At the DFT (PBEsol) level, Yb$_2$RbTlS$_2$Se$_2$ in R3m, rhombohedral (superlattice, 1/1 stacking) shows a calculated density of 6.777 g/cm3, a mean nearest-neighbour distance of 2.867 angstrom, a cell parameter a of 4.040 angstrom, a lattice constant c of 44.62 angstrom, a mean separation ⟨d⟩ between thallium and its 6 closest neighbors of 3.107 angstrom and a mean separation ⟨d⟩ between rubidium and its 6 closest neighbors of 3.329 angstrom. At the DFT (PBEsol) level, ScInB$_2$O$_6$ in R$\bar{3}$, rhombohedral (superlattice, 1/1 stacking) shows a calculated density of 4.499 g/cm3, a mean nearest-neighbour distance of 1.536 angstrom, a cell parameter a of 4.813 angstrom, a lattice constant c of 15.31 angstrom, a mean separation ⟨d⟩ between scandium and its 6 closest neighbors of 2.114 angstrom and a mean separation ⟨d⟩ between indium and its 6 closest neighbors of 2.179 angstrom.